Computed values

With r2SCAN meta-GGA, we obtain for a (100) slab of Nb₃Al₂ (P4/mbm) (slab thickness = 7.0 Å) a work function of 4.2 eV.
With r2SCAN meta-GGA, we obtain for a (010) slab of CoCrP₂ (P2₁/m) (slab thickness = 6.1 Å) (remark: doubtful) a work function of 4.8 eV.
Calculations on a (111) slab of fcc Ni (slab thickness = 6.0 Å) with DFT (PBEsol) yield a work function of 5.2 eV. Experimentally, it has a work function of 5.2 eV ((111) face).
Calculations on the (110) surface of Sc2RuBi (P4/mmm) (4.6 Å film) with DFT-LDA yield a work function of 4.3 eV.
Calculations on a (100) slab of Ba₂O (P4/nmm) (slab thickness = 5.1 Å) with HSE06 hybrid DFT yield a work function of 2.1 eV.
With r2SCAN meta-GGA, we obtain for a (112̄0) slab of Ru₃Rh₃Co₂ (R3̄m) (slab thickness = 5.3 Å) (remark: doubtful) a work function of 4.5 eV.
Calculations on a (010) slab of PtSbAs (P2₁/c) (slab thickness = 9.4 Å) with r2SCAN meta-GGA yield a work function of 4.9 eV.
Calculations on a (101̄0) slab of SrCaGe (P6̄2m) (slab thickness = 6.9 Å) with r2SCAN meta-GGA yield a work function of 2.5 eV.
With AM05, we obtain for a (100) film of SrMg₂PtGa (~9 Å thick, outermost Ga replaced by In) a work function of 2.8 eV.
With r2SCAN+SOC, we obtain for the (0001) surface of Pt3Al2 (P63/mmc) (19.4 Å film) a work function of 4.8 eV.
Calculations on a (110) slab of MgAgSn (F4̄3m) (slab thickness = 4.6 Å) with r2SCAN+SOC yield a work function of 4.2 eV.
Calculations on a (10-10) film of InBiO₂ (≈9-Å-thick layer with the outermost Bi substituted by Au, indices in the ordered crystal's lattice basis) with HISS+SOC (remark: doubtful) yield a work function of 4.0 eV.
Calculations on a (110) slab of ScAuCuGa (F4̄3m) (slab thickness = 4.5 Å) with r2SCAN+SOC yield a work function of 4.0 eV.
With HISS, we obtain for a sheet of TiV₂Se₆ (remark: doubtful: this k-mesh is coarse for a metal) a work function of 6.2 eV.
With MS1, we obtain for a (110) film of Pt₈Pd (~12 Å thick ({100} of the parent cubic lattice)) a work function of 5.7 eV.
Calculations on a (010) slab of Nb₂IrPdSi₂ (Pmc2₁) (slab thickness = 14.6 Å) with DFT (PBEsol) yield a work function of 4.5 eV.
With HSE12s+SOC, we obtain for a (112̄0) slab of ordered Ta₀.₅Nb₀.₅C (R3m) (slab thickness = 7.7 Å) a work function of 4.0 eV.
With HSE06 hybrid DFT, we obtain for a (001) film of AuAg4 (about 10 Å thick ({100} on the underlying cubic axes), with Pd for the outermost Ag) a work function of 5.1 eV.
With HISS, we obtain for the (11-20) surface of ScCuIn (P63/mmc) (9.0 Å film) a work function of 4.4 eV.
With HSE06 hybrid DFT, we obtain for a (100) film of Tc2P3 (about 10 Å thick, with Sb for the outermost P) a work function of 4.7 eV.
With HISS+SOC, we obtain for a (100) slab of MgY₂Ga₂ (P4/mbm) (slab thickness = 7.3 Å) a work function of 3.3 eV.
With DFT (PBEsol), we obtain for a (001) film of LaSi (~12 Å thick, outermost La replaced by Y) a work function of 3.7 eV.
With HSE06 hybrid DFT, we obtain for a (110) slab of LaScAgGa (F4̄3m) (slab thickness = 12.6 Å) a work function of 3.2 eV.
With r2SCAN meta-GGA, we obtain for a (100) film of CaZn2GaSi (about 8 Å thick (on the ordered crystal's own axes)) a work function of 4.0 eV.
Calculations on the (110) surface of ReGaSi (P4/nmm) (9.0 Å film) with mTASK yield a work function of 3.9 eV.
With r2SCAN meta-GGA, we obtain for a (100) slab of LaIrGa₃ (I4mm) (slab thickness = 6.4 Å) a work function of 3.9 eV.
With MS0, we obtain for a (100) slab of ordered In₀.₈Ga₀.₂As (I4̄) (slab thickness = 4.7 Å) a work function of 4.4 eV.
Calculations on a (112̄0) slab of BaNi₃ (R3̄m) (slab thickness = 8.1 Å) with DFT (PBEsol) yield a work function of 3.2 eV.
With HSE06 hybrid DFT, we obtain for a (110) slab of ordered Hf₀.₈Zr₀.₂Co (P4/mmm) (slab thickness = 8.8 Å) (remark: doubtful) a work function of 4.1 eV.
Calculations on a (101) film of Ca₂ScPd₃ (≈10-Å-thick layer with the outermost Ca substituted by La, indices in the ordered crystal's lattice basis) with HSE06 hybrid DFT yield a work function of 3.0 eV.
With BEEF-vdW, we obtain for a (101) slab of PtCu₄ (I4/mmm) (slab thickness = 10.8 Å) a work function of 4.9 eV.
Calculations on a (001) slab of Pt₈Te (I4/mmm) (slab thickness = 7.9 Å) with r2SCAN+SOC yield a work function of 5.4 eV.